Calculated properties

Nb4CP3 (space group P3m1), V_C× center (site 2 of 2), 48-atom cell, from the pure elements
functional: DFT-r2SCAN
ΔE_f: 2.05 eV

Ge3Si3N8 (space group P3), neutral N vacancy (site 3 of 8), 28-atom cell, from the pure elements
functional: DFT-PBEsol
remark: doubtful
ΔE_f: 5.61 eV

niobium arsenide NbAs2 (space group I4/mmm), As_Nb× center, 27-atom cell, Nb-rich
functional: PBE+D3(BJ)
ΔE_f: 4.26 eV

ZrTi2GeO8 (space group Pm), V_O× center (site 4 of 8), 24-atom cell, from the pure elements
functional: DFT-r2SCAN
ΔE_f: 4.05 eV

SnSiGe2 (space group Pmn2_1), Ge_i× center, 32-atom cell, from the pure elements
functional: DFT-r2SCAN
ΔE_f: 3.85 eV

Ba2ZrSnO6 (space group Fm-3m), neutral O vacancy, 40-atom cell, from the pure elements
functional: DFT-PBEsol
remark: doubtful: it includes the strain energy of another functional's geometry
ΔE_f: 4.73 eV

barium zirconium tin oxide Ba3ZrSn2O9 (space group P4/mmm), V_Sn× center, 30-atom cell, from the pure elements
functional: DFT-PBEsol
ΔE_f: 11.03 eV

lanthanum yttrium copper antimonide LaYCu2Sb4 (space group P4mm), B_i× center, 32-atom cell, from the pure elements
functional: SevenNet-l3i5 (machine-learned potential)
ΔE_f: 2.16 eV

rock-salt TaC (space group Fm-3m), V_C× center, 32-atom cell, Ta-rich
functional: DFT-PBE
ΔE_f: -0.65 eV

argutite (GeO2), V_Ge× center, 24-atom cell, Ge-rich
functional: SevenNet-l3i5 (machine-learned potential)
ΔE_f: 11.39 eV

nickel boride NiB (space group Cmcm), V_Ni× center, 24-atom cell, B-rich
functional: PET-OMAD-S (machine-learned potential)
ΔE_f: 1.40 eV

CsRbOs4O12 (space group I-4m2), neutral O vacancy (site 2 of 2), 36-atom cell, from the pure elements
functional: MACE-MPA-0 (machine-learned potential)
ΔE_f: 3.21 eV